Simulation summary

According to r2SCAN+rVV10, Ti₅Te₄ (110) on rhombohedral Ga₂O₃ (011̄2) has a closest atomic contact across the interface of 1.84 Å and an interface dipole barrier of -0.01 eV.
According to r2SCAN+rVV10, Pbcn Rh2O3(100) on P-3m1 Rb2PtC2(10-10) has a work of separation per unit area of 0.59 J/m², a closest atomic contact across the interface of 2.71 Å and an interface dipole barrier of 2.16 eV.
According to r2SCAN+rVV10, Lu (0001) on AgInTe₂ (110) (remark: this method failed a lab check: work of separation) has a work of separation per unit area of 2.09 J/m².
At the r2SCAN+rVV10 with HSE06 band edges level, P63mc CuI(11-20) on C2/c ZnSiO3(110) shows a VBO (film − the substrate) of 3.34 eV and a CBO (film − the substrate) of 0.38 eV.
At the HSE06 + spin-orbit coupling level, the InGaAs (In fraction 0.9375)–InGaAs (In fraction 0.75) heterointerface on InP(001) shows a CBO (second layer − the first layer) of 0.045 eV, a VBO (first layer − the second layer) of 0.057 eV, a calculated band gap Eg of the first layer of 0.346 eV and a calculated band gap Eg of the second layer of 0.448 eV.
According to r2SCAN+rVV10 with dielectric-dependent hybrid r2SCAN band edges, cubic CuI (110) grown on CuAlTe₂ (110), coincidence cell 2 (remark: this method missed its lab check) has a VBO (film − the substrate) of -0.25 eV and a CBO (film − the substrate) of 0.46 eV.
According to r²SCAN, Mg2Au on Si(001) has an areal energy density of the interface of 0.86 J/m².
According to r2SCAN+rVV10, P213 RuSi(110) on F-43m CdTe(110) has a work of separation per unit area of 1.52 J/m², a closest atomic contact across the interface of 2.75 Å and an interface dipole barrier of 1.20 eV.
At the r2SCAN+rVV10 level, monoclinic MoO₂ (101̄) on PtSi (011) shows a work of separation per unit area of 1.60 J/m², a closest atomic contact across the interface of 1.65 Å and a Φ(film) − Φ(substrate) of -0.21 eV.
According to r²SCAN, largely disordered Lu₃W on a-HfSiO₄, with 7 interfacial O atoms per nm² (remark: a learned potential made the glass; this method failed its lab check) has an eWF of 3.593 eV.
At the r2SCAN+rVV10 with HSE06 band edges level, ML BiOCl supported on Ag (100) (remark: this method failed a lab check: a barrier's change between two contacts, against spectra) shows a Schottky barrier to the valence band of 3.892 eV.
According to r2SCAN+rVV10, Fm-3m PtSn2(110) on Pnma GdGaO3(001) has a closest atomic contact across the interface of 2.16 Å and an interface dipole barrier of 0.58 eV.
At the r2SCAN+rVV10 with HSE06 band edges level, Li₃Sb (111) grown on CdAs₂ (100) shows a VBO (film − the substrate) of 0.67 eV and a CBO (film − the substrate) of 0.79 eV.
At the dielectric-dependent PBE0 level, amorphous Y0.9La0.1O0.91N0.39 on monolayer MoS2 (remark: a learned potential made the glass; this method failed its lab check) shows a calculated dielectric film band gap (Eg) of 3.522 eV.
At the r2SCAN with HSE06 band edges level, a LuSi/Ge (111) Schottky contact shows a Schottky barrier to the conduction band of 0.45 eV and a Schottky barrier to the valence band of 0.20 eV.
According to r2SCAN+rVV10, AlB2-type YSi₂ (101̄0) on Ag₂ZnSnS₄ (110) has a closest atomic contact across the interface of 2.21 Å and an interface dipole barrier of -1.03 eV.
At the r2SCAN with hybrid band edges level, amorphous B0.7Sc0.3O0.91N0.39 on GaN (remark: a learned potential made the glass; this method failed a lab check: barrier for electrons) shows a ΔEc (insulator relative to the semiconductor) of 2.892 eV.
According to r2SCAN+rVV10, Ni (111) on MoO₃ (100) (molybdite type) (remark: this method failed a lab check: a work of adhesion's change between two substrates) has an interface separation energy of 0.99 J/m², an adhesion work (no more than twice the surface energy of the metal) of 0.99 J/m² and a contact angle θ of 127 deg.
According to r2SCAN with HSE06 band edges, a Hf₂Si/Si (111) Schottky contact, with segregated Cl (remark: this method failed its lab check) has a Schottky barrier to the conduction band of 0.53 eV and a Schottky barrier to the valence band of 0.59 eV.
According to r2SCAN+rVV10, V₂AlC (0001) on AgTaF₆ (001) has a closest atomic contact across the interface of 1.98 Å and an interface dipole barrier of 1.03 eV.
According to r²SCAN, crystalline MoV on a-HfO₂, with 4.5 interfacial O atoms per nm² (remark: a learned potential made the glass; this method failed its lab check) has an eWF of 4.221 eV.
According to r2SCAN+rVV10, monolayer PdSe2 on Pb(110) has a Wad (unrelaxed) of 0.524 J/m², an interlayer distance of 2.596 Å, a WF of the contact of 3.784 eV and a vacuum-level shift ΔE_vac upon sheet adsorption of 0.682 eV.
According to r2SCAN with HSE06 band edges, an YSi/Si (110) Schottky contact, with segregated Sc (remark: this method failed its lab check) has a Schottky barrier to the conduction band of 0.43 eV and a Schottky barrier to the valence band of 0.69 eV.
According to r2SCAN+rVV10, NbAu₂ (101̄1) on ZnGeN₂ (120) has a closest atomic contact across the interface of 1.95 Å and an interface dipole barrier of 0.10 eV.